First-principles data

DFT (r2SCAN) predicts that Pd<sub>3</sub>NiSi<sub>4</sub> (Pm) has a density of electronic states g(E) within roughly 0.4 eV on either side of the Fermi level of 0.279 states/eV per atom.

DFT-PBEsol predicts that Pt substituting for V (12-fold site) in V5Se4 (I4/m) (1 in 15) has an a of 9.295 Å, a c-axis length of 3.220 Å, an average distance from the dopant site to its 12 nearest neighbors of 2.715 Å and a volume change per atom of 0.833 %.

DFT (LDA) gives a slab cut parallel to the (100) plane of MnAl<sub>3</sub> (about 9 Å thick, with In for the outermost Al) (remark: doubtful) a density of electronic states g(E) within roughly 0.2 eV on either side of the Fermi level of 0.542 states/eV per atom, a spin polarization near the Fermi level of -13.89 % and a maximum local spin moment of 3.099 μ_B.

hybrid DFT (HSE06) predicts that Rb<sub>2</sub>HgGeSe<sub>4</sub> (I-4) has a calculated smallest valence-to-conduction band gap at the same k-point of 1.949 eV.

r²SCAN+SOC predicts that As-site Si in Ca<sub>2</sub>ZnNAs (P4/mmm) (1 in 6) has a density of electronic states g(E) within roughly 0.4 eV on either side of the Fermi level of 0.114 states/eV per atom.

SG4 predicts that a substitutional Zn atom (12-fold site) in wolfram (Pm-3n) (1 in 32) has a density of electronic states g(E) within roughly 0.4 eV on either side of the Fermi level of 0.448 states/eV per atom.

r²SCAN+rVV10 gives the neutral Zn vacancy (site 2 of 3) in Sc<sub>2</sub>Zn<sub>3</sub>O<sub>6</sub> (R3m) (44-atom cell) a total magnetic moment per cell of 2 μ_B and a maximum local spin moment of 0.511 μ_B.

DFT-PBEsol gives Ta-site Zr in tantalum monophosphide (I4<sub>1</sub>md) (1 in 18) a substitution energy E<sub>sub</sub> of -0.4 eV.

hybrid DFT (HSE06) predicts that a (100)-oriented surface of In<sub>4</sub>GaAs<sub>5</sub> (I-4m2) (8.5 Å film) has a calculated smallest valence-to-conduction band gap at the same k-point of 1.445 eV. In experiments on Ga0.2In0.8As (alloy, F-43m), the band gap is 0.51 eV (film, 300 K, direct, epitaxial single crystal on (100) GaAs, n = 1e17 to 1e18 cm-3, electroreflectance).

hybrid DFT (HSE06) predicts that the neutral Cr vacancy (site 1 of 3) in Ta<sub>3</sub>VCr<sub>7</sub>Al (P3m1) (36-atom cell, from the pure elements) (remark: doubtful: it includes the strain energy of another functional's geometry) has an E<sub>form</sub> of 1.9 eV.

r²SCAN+SOC predicts that As substituting for Ge (site 6 of 8) in SnGe2 (Cm) (1 in 24) (remark: doubtful: it includes the strain energy of another functional's geometry) has a substitution energy E<sub>sub</sub> of 0.4 eV.

DFT (r2SCAN) predicts that Na substituting for Sr in SrCuO2 (Cmcm) (1 in 8) has a substitution energy E<sub>sub</sub> of 3.0 eV.